Simulation summary

Hf2ZrTaS8 (space group C2/m), sheet, 2 layers | r2SCAN+D3(BJ)-ATM | cleavage energy Ecl: 0.30 J/m^2
tetragonal Y5Ru4Ga(101) (space group P4/mmm, no. 123), slab thickness = 13.3 Å | HSE06 | computed energy gap: 0.00 eV
rhombohedral AgNCO (space group R-3, no. 148), As substitutional on N (As_N), 1 out of 12 | SCAN+rVV10 (remark: doubtful: it includes the strain energy of another functional's geometry) | energy of substitution: 1.89 eV
cubic HoOH(110) (space group F-43m, no. 216), slab thickness = 9.2 Å | HSE06 | computed energy gap: 4.20 eV